[r2SCAN meta-GGA] GaPd₂₄Er₄Na₃O₃₂ [Im-3, #204]: ρ = 8.43 g cm⁻³, energy relative to competing phases = 57 meV atom⁻¹
[r²SCAN+rVV10] MoSe4 [P4/mcc]: ρ = 6.15 g cm⁻³, energy relative to competing phases = 182 meV atom⁻¹, cohesive energy = 3.61 eV atom⁻¹, density of states at the Fermi level = 0.25 per eV per atom
[r²SCAN+rVV10] barium indium phosphide (BaIn₂P₂) [P6₃/mmc, #194]: ρ = 5.13 g cm⁻³, energy relative to competing phases = 7 meV atom⁻¹, cohesive energy = 3.68 eV atom⁻¹
[r²SCAN+U] CaFeVSb₂P₆O₂₄ [R3, #146]: ρ = 3.58 g cm⁻³
[r2SCAN meta-GGA] iron platinum indium nitride (Fe₆PtInN) [I-4m2, #119]: ρ = 9.63 g cm⁻³, cohesive energy = 4.54 eV atom⁻¹, density of states at the Fermi level = 0.631 per eV per atom
[r2SCAN meta-GGA] La-Ni compound LaNi₂ [P6/mmm, #191]: ρ = 7.41 g cm⁻³, energy relative to competing phases = 13 meV atom⁻¹, cohesive energy = 4.68 eV atom⁻¹, density of states at the Fermi level = 0.43 per eV per atom
[r2SCAN meta-GGA] strontium zirconium oxide (Sr₆ZrO₈) [Fm-3m, #225]: ρ = 4.74 g cm⁻³, energy relative to competing phases = 19 meV atom⁻¹, cohesive energy = 5.76 eV atom⁻¹
[r2SCAN meta-GGA] V₆CN [C2/c, #15]: ρ = 5.99 g cm⁻³, energy relative to competing phases = 53 meV atom⁻¹, cohesive energy = 5.64 eV atom⁻¹, density of states at the Fermi level = 0.54 per eV per atom
[r²SCAN+rVV10] CsCu2NbSe2S2 [Ama2]: ρ = 4.64 g cm⁻³, energy relative to competing phases = -1 meV atom⁻¹, cohesive energy = 4.37 eV atom⁻¹
[r2SCAN meta-GGA] Ni4Cu20Be22PbSn [P4mm]: ρ = 6.76 g cm⁻³, cohesive energy = 4.01 eV atom⁻¹, density of states at the Fermi level = 0.30 per eV per atom
[r²SCAN+rVV10] V₂TaCs₄PN₈ [I-42d, #122]: ρ = 5.65 g cm⁻³, energy relative to competing phases = -12 meV atom⁻¹, cohesive energy = 4.94 eV atom⁻¹
[PBE0] Li2Ca11Mg21Ga2O36 [P3m1]: ρ = 3.65 g cm⁻³, energy relative to competing phases = 105 meV atom⁻¹